First-principles data

formula  symmetry  method  remark  maximum zone-center phonon frequency (no LO-TO splitting) [cm-1]
ordered SnS0.25Te0.75  Pm, No. 6  SevenNet-l3i5 (machine-learned potential)  without LO-TO splitting  185